Simulation summary

| Compound | Symmetry | Case | Method | Remark | Defect formation energy [eV] |
|---|---|---|---|---|---|
| Ba3Zr2O7 | I4/mmm | neutral barium-site vacancy (V_Ba) (9-fold site), 24-atom supercell, referenced to the pure elements | PBEsol | - | 8.63 |
| MoB2 | P63/mmc | neutral B vacancy (site 3 of 3), 48-atom cell, B-rich | PET-OMat-S (machine-learned potential) | - | 0.91 |
| tetragonal PdO | - | neutral oxygen interstitial (O_i), 32-atom supercell, Pd-rich conditions | PBE | - | 2.82 |
| ScInN2 | P3m1 | neutral indium-site vacancy (V_In), (0001) biaxial strain ε = -2%, 36-atom cell, relative to the pure elements | PW91 | doubtful: it includes the strain energy of another functional's geometry | 6.01 |
| GeBi2Sb2Te7 | P3m1 | neutral antimony on the germanium site (Sb_Ge), 48-atom supercell, referenced to the pure elements | MACE-MPA-0 (machine-learned potential) | doubtful: it includes the strain energy of another functional's geometry | 0.02 |
| Ge3Si3N8 | P-6 | neutral copper at an interstitial site (Cu_i), 28-atom supercell, referenced to the pure elements | r2SCAN | doubtful: it includes the strain energy of another functional's geometry | 4.03 |
| CSi3 | P-4m2 | neutral silicon on the carbon site (Si_C), 32-atom supercell, C-rich conditions | PBEsol | - | -0.79 |
| Sc4Ir7Si6 | Im-3m | neutral silicon-site vacancy (V_Si), 34-atom supercell, referenced to the pure elements | r2SCAN | - | 3.68 |
| Ba2Sr2MoRuO8 | Amm2 | neutral barium on the strontium site (Ba_Sr) (site 2 of 2), 28-atom supercell, referenced to the pure elements | PBEsol | doubtful: it includes the strain energy of another functional's geometry | 0.00 |
| Al2CO | P-6m2 | neutral O vacancy, 32-atom cell, from the pure elements | r2SCAN+rVV10 | doubtful: it includes the strain energy of another functional's geometry | 6.02 |
| Ta5NbN6 | Cm | neutral tantalum-site vacancy (V_Ta) (site 3 of 4), 24-atom supercell, referenced to the pure elements | LDA | doubtful: it includes the strain energy of another functional's geometry | 5.08 |
| Ca2GeO4 | P2_1/c | neutral oxygen-site vacancy (V_O) (site 4 of 4), 28-atom supercell, referenced to the pure elements | optB88-vdW | doubtful: it includes the strain energy of another functional's geometry | 3.51 |